First-principles data

## Cr3Co4Si (space group I4/mmm)
GGA-PBEsol results
volume: 10.9 A^3/atom